A15 Nb3Rh by DFT-PBEsol => density of states within about 0.2 eV of the Fermi level 0.765 states/eV per atom